PBE run on NdFeB3C (space group Pbam) finished: energy of formation = -0.28 eV per atom